ErNi2Ge2(105) [I4/mmm], NM calculation
functional: r²SCAN
E_surf: 1.4 J/m^2

K2Mg3S4 [P2/c]
functional: HSE
calculated min. direct gap: 4.28 eV

Sr3CuMnO6 [C2/c]
functional: r2SCAN+U
remark: without scattering by spins
κph,a (300 K, r2SCAN+U BTE): 5.36 W/(m·K)
lattice thermal conductivity along the b axis at 300 K (BTE, r2SCAN+U): 3.91 W/(m·K)
c-axis lattice thermal conductivity at 300 K from the Boltzmann transport equation with r2SCAN+U: 5.88 W/(m·K)
phonon thermal conductivity κph in the direction where it is highest, from the Boltzmann equation with r2SCAN+U at 300 K: 6.32 W/(m·K)
r2SCAN+U BTE mean phonon thermal conductivity at 300 K neglecting phonon-isotope scattering: 5.09 W/(m·K)

Nb2Se2S [P21/m]
functional: r²SCAN
bulk modulus B: 76 GPa

Mg4Ti3O10 [Pbca]
functional: HSE
calculated min. direct gap: 4.22 eV
crystallographic density Dx: 3.94 g cm⁻³
formation energy ΔEcp relative to the most competing phases: 76 meV/atom

Sc2MgHg [Fm-3m], (331) surface
functional: r2SCAN+rVV10
E_surf: 1.4 J/m^2

MgHg4Te5 [I-4], temperature: 300
functional: HSE
BTE-calculated κ_latt in the direction of easiest heat flow at 300 K (DFT-HSE06): 0.98 W/(m·K)
Tr(κL)/3 of the isotope-pure crystal at 300 K from the phonon Boltzmann equation with HSE06: 0.95 W/(m·K)
four-phonon scattering fraction for heat-carrying phonons at 300 K (BTE, HSE06): 28.8 %
cutoff MFP giving half of the total lattice thermal conductivity at 300 K by the BTE with the HSE06 hybrid functional: 151.6 nm
κL along a at 300 K (HSE06, BTE): 0.98 W/(m·K)
κ_lat along the b axis at 300 K from the phonon Boltzmann equation in HSE06: 0.98 W/(m·K)

Dy2(SeO4)3 [Pbcn]
functional: HSE
remark: 4f levels left out
calculated band gap: 6.4 eV

Mg4As2O9 [P-3c1]
functional: HSE
V/N: 10 A^3/atom

BaMgCoN2 [C2/m]
functional: r²SCAN
largest atomic magnetic moment: 1.65 μ_B
saturation magnetisation μ_0M_s: 0.00 T
E(lowest non-FM order) − E(FM): -156 meV per magnetic atom

BaGe2 [Pnma]
functional: HSE06 with spin-orbit coupling where it matters, over all directions
electron effective mass: 0.46 m_0

Sr2Mg2Sb3 [C2/m]
functional: r2SCAN+rVV10
bulk modulus B: 40 GPa

ZrCuGeAs [P4/nmm]
functional: r²SCAN
crystallographic density Dx: 7.54 g cm⁻³
formation energy ΔEcp relative to the most competing phases: -2 meV/atom
E_coh per atom: 4.74 eV per atom
D(EF): 0.13 per eV per atom

DyAlCO [P63mc], gap: own, wavelength: 589, thickness: 500
functional: r2SCAN with independent particles and r2SCAN+rVV10's gap
polarization anisotropy of the absorption onset: 0.26 eV
optical absorption coefficient α at 589 nm: 0.00 per μm
photovoltaic efficiency limit for an absorber thickness of 500 nm: 7.7 %
ion-clamped dielectric constant within the independent-particle approximation (IPA): 7.03

Sr2Pt2In [C2/c]
functional: r²SCAN
avg. imaginary dielectric constant from band-to-band transitions (800–2500 nm): 34.1
volume-normalized absorption cross-section of a small spherical particle in water, averaged over λ = 700–1350 nm: 5.5 μm² per μm³
volume-normalized absorption cross-section of a small spherical particle in water, averaged over λ = 400–700 nm: 23.6 μm² per μm³

SrGa2Se2S2 [Cccm]
functional: r2SCAN+rVV10
E_form: -1.3 eV per atom

Mg2GaSbN4 [Pmn21]
functional: r²SCAN
dh: 0.7 pC/N
lowest eigenvalue of the piezoelectric strain tensor d_3jk (field along polar axis 3): -4.1 pC/N
highest piezoelectric charge constant in shear: 9.4 pC/N
max. thickness-shear k²: 8.0 %

U2Co3Si [P63/mmc]
functional: r²SCAN
largest atomic magnetic moment: 0.90 μ_B
saturation magnetisation μ_0M_s: 0.00 T
magnitude of the spin polarisation P at the Fermi energy: 0.00 %

orthorhombic CaHfO3 [Pnma]
functional: r2SCANh
high-frequency relative permittivity: 3.91
lowest optical phonon frequency at Γ: 87 cm-1
highest Γ-point phonon frequency including LO–TO splitting: 803 cm-1

Sr2GaGeN [P21/m]
functional: Meep, on r2SCAN with the gap of HSE06
extinction ratio of the wire grid at 248 nm: 27.2 dB
optical transmission through the wire-grid polarizer (WGP) at 248 nm: 44 %

Bi10Se3 [R-3m]
functional: r2SCAN+D4
crystallographic density Dx: 8.96 g cm⁻³
formation energy ΔEcp relative to the most competing phases: 13 meV/atom
D(EF): 0.07 per eV per atom

Na3Sn2 [R-3m]
functional: r²SCAN
V/N: 29 A^3/atom

PbTi2O6 [C2/m]
functional: HSE
static dielectric constant ε0: 32

La2GaP [Cmcm]
functional: r²SCAN
remark: without scattering by electrons; metallic, and in good metals electrons carry most of the heat; the lattice part leaves out scattering by electrons, so may be too high
electronic part of the thermal conductivity at 300 K derived from the electrical resistivity via the W–F law: 8.30 W/(m·K)
κL along a at 300 K (BTE, r2SCAN): 4.75 W/(m·K)
b-axis κl at T = 300 K obtained by solving the BTE with the r²SCAN functional: 2.33 W/(m·K)
lattice thermal conductivity κL in the c direction at 300 K from the phonon BTE with the r2SCAN functional: 5.58 W/(m·K)
Tr(κL)/3 of the isotopically pure material at 300 K (BTE, r2SCAN functional): 4.23 W/(m·K)
maximum directional lattice thermal conductivity at 300 K from the Boltzmann transport equation with r2SCAN: 5.58 W/(m·K)

Mn2Ir [Cmcm], gap: HSE06
functional: an index that was given by hand
remark: with an index that was given by hand
mask ΔBF between two pitches: 9.8 nm
thickness for OD 3 at 193 nm: 58 nm
dense-line contrast of the mask: 93.9 %
film RI at 193 nm: 1.33
thin-film extinction coefficient (k) at λ = 193 nm: 1.89

AcMg [Pm-3m]
functional: PBEsol with the coupling to phonons, with spin-orbit coupling
linear specific heat coefficient including spin-orbit effects: 8.44 mJ/(mol K²)

ZrVO4 [P2/c]
functional: Boltzmann equation in r2SCAN+U
remark: without scattering by spins
r2SCAN+U Boltzmann-transport phonon thermal conductivity anisotropy factor (highest/lowest direction) at T = 600 K: 1.61
smallest principal value of the lattice thermal conductivity tensor at 600 K from the Boltzmann transport equation with r²SCAN+U: 3.41 W/(m·K)
average lattice thermal conductivity at 600 K (r2SCAN+U): 4.57 W/(m·K)

rock-salt lanthanum monoxide
functional: isotropic Eliashberg theory in r2SCAN
r2SCAN superconducting transition temperature from isotropic Eliashberg theory: 12.1 K

MoP2 [Cmc21]
functional: anisotropic Eliashberg theory in r2SCAN
superconducting transition temperature from anisotropic Eliashberg theory in r2SCAN, including any correction for spin-orbit coupling: 0.0 K

TaNbB2 [Amm2]
functional: r²SCAN
crystallographic density Dx: 10.84 g cm⁻³
formation energy ΔEcp relative to the most competing phases: -1 meV/atom
E_coh per atom: 7.56 eV per atom
D(EF): 0.22 per eV per atom

AgCd2AlSe4 [I-42m]
functional: Boltzmann equation in r2SCAN+rVV10
coherence fraction κC/(κP + κC) at 300 K from r2SCAN BTE calculations: 6.00 %
anisotropy factor κ_lat(max)/κ_lat(min) at T = 300 K from the BTE with the r2SCAN meta-GGA: 1.03
minimum principal component of κph(300 K) from the BTE at the r²SCAN level: 1.61 W/(m·K)
mean ratio of phonon line width to phonon frequency at 300 K (DFT-BTE, r2SCAN): 3.80 %
lattice thermal conductivity (κxx + κyy + κzz)/3 at 300 K (r2SCAN, BTE): 1.63 W/(m·K)

CsMnH3(10-10) [P63/mmc]
functional: r²SCAN
E_surf: 0.2 J/m^2